Computed values

silver indium diselenide in R-3m, (0001) face, terminated by half a layer of In, with Se beneath / r2SCAN / azimuthally averaged tensile surface stress: -3.0 N/m
A15 Mo3Ge in Pm-3n, (100) surface, ending in half a plane of Mo over Mo2Ge / r2SCAN / azimuthally averaged tensile surface stress: 2.3 N/m